Simulation summary

* threefold-coordinated oxygen vacancy adjacent to Sc in polar HfO₂ at Δμ(O) = −2 eV: VASP (PBEsol, Makov-Payne) (remark: Fermi level 2 eV below the conduction edge) defect formation energy 2.37 eV